amine-functionalized monoclinic HfO2(001) bearing 3.8 bridging NH2 and 3.8 bridging OH groups per square nanometer, surface Hf atom (bonded to 6 O and N, and to F of the adsorbate; 1.5 Å below the adsorbate-free surface's top heavy atom) beside intact adsorbed BF3, adsorption density 0.95 nm⁻² / r2SCAN ΔSCF on r2SCAN+rVV10 geometries (remark: its lab check passed, but had no case like this; the surface is metastable, as it has a lower form; its calibration, in a metal, may not carry over; less sure for a transition metal in a compound) / Hf 4f7/2 BE (vs. E_vac of the adsorbate-free surface, one-point calibration to experiment) 21.18 eV